Mg$_{2}$Y in Fd$\bar{3}$m, No. 227 by SevenNet-l3i5 (machine-learned potential) → lowest optical phonon frequency at Γ (imaginary shown as negative) 83.36 cm⁻¹
Al$_{4}$PNSb$_{2}$ in P$\bar{4}$m2, No. 115 by HSE06 → lowest optical phonon frequency at Γ (imaginary shown as negative) 59.93 cm⁻¹
SnGeSi4 in Imm2 by r²SCAN → lowest optical phonon frequency at Γ (imaginary shown as negative) 82.08 cm⁻¹, direction-averaged lattice contribution to the thermal conductivity at 300 K 54.81 W/mK, directionally averaged lattice thermal conductivity at 300 K without isotope scattering 62.61 W/mK
Mo2RuNi in I4/mmm by GGA-PBEsol → lowest optical phonon frequency at Γ (imaginary shown as negative) 170.1 cm⁻¹, ρ$_{ab}$ (phonon-limited, 300 K) 8.691 μΩ-cm, c-axis resistivity due to electron-phonon scattering at 300 K 11.22 μΩ-cm, e-ph coupling constant 0.419, electronic mean free path ℓ at 300 K 9.361 nm
ordered Zn$_{0.6}$Hg$_{0.4}$Te in R3m, No. 160, same cell size and shape as Cd$_{3}$Hg$_{2}$Te$_{5}$ by GGA-PBEsol → lowest optical phonon frequency at Γ (imaginary shown as negative) 20.70 cm⁻¹
Sc2S3 in C2/m, -2.25% uniaxial strain along [010] by r²SCAN → lowest optical phonon frequency at Γ (imaginary shown as negative) 86.04 cm⁻¹, average ε$_{∞}$ 7.224, static refractive index n(0) averaged over directions 2.688
zirconium trisulphide in P2$_{1}$/m, No. 11, ε = +3% along [010], all other strain components zero by HSE06+D3(BJ) → lowest optical phonon frequency at Γ (imaginary shown as negative) 83.21 cm⁻¹
BaZnCd3 in I4mm by r²SCAN → lowest optical phonon frequency at Γ (imaginary shown as negative) 54.20 cm⁻¹